Calculations on the (114) face of Ti4WIr3 (#139) with r2SCAN yield an E_surf of 2.49 J m-2. Calculations on the (10-2) face of AgPtO2 (#10) with r2SCAN (remark: may be polar) yield an E_surf of 1.00 J m-2. Calculations on the (100) surface of ScAsS (Pnma) with r2SCAN yield an E_surf of 0.60 J m-2. With r2SCAN+rVV10, we obtain for the (110) face of Na4PbSi2Se6 (#5) an E_surf of 0.43 J m-2.